Simulation summary

Ir (Fm-3m), in tension along [110], other stresses relaxed / PBEsol (remark: past the first instability in r2SCAN) / true axial stress σ_t under 8.8% tensile strain: 30.9 GPa / true axial stress σ_t under 10% tensile strain: 31.5 GPa / true axial stress σ_t under 11.2% tensile strain: 31.2 GPa / true axial stress σ_t under 12.5% tensile strain: 29.8 GPa
gaseous MoCl2(OMe), name: dichloro(methoxo)molybdenum / ωB97M-V//ωB97X-D3(BJ) / ground-state spin multiplicity (2S + 1): 4
bare (010) surface plane of NiSi (Pnma indexing, shortest cell edge along b), reaction aniline → C6H6N* + H* (by C-H scission), cell footprint 1.13 nm² / rev-vdW-DF2//r2SCAN+rVV10 (remark: not checked against measurements; the slab has a lower form) / ΔE_r for forming the adsorbed products from the non-interacting reactants: -1.78 eV
Si-face 4H-SiC(0001) with 1 ML of H in on-top sites, N atom (in N2, which has no bond to the surface; bonded to N; accepting an H bond from O; one of 2 alike) of reacted N2O (split into N2 (with no bond to the surface) and OH (with H from the slab, on Si)), adsorbate coverage of 1.02 per nm² / HSE06 ΔSCF on r2SCAN+rVV10 geometries (remark: not checked against measurements; other products may be lower; less sure, as electrons probably drifted into a level that the hole pulls down; a charge-transfer final state, so the main line may lie higher) / N 1s core-electron binding energy shift (ΔCEBE) relative to N bound to N in an isolated N2O molecule: -0.84 eV